Calculated properties

formula  space group  system  functional  longest Rh–X distance (X = first-shell neighbor) [angstrom]  mean lateral strain ε_lat [%]
monoclinic Co₂Rh  C2/m  -1% uniaxial strain along [010]  DFT-PBEsol  2.626  0.295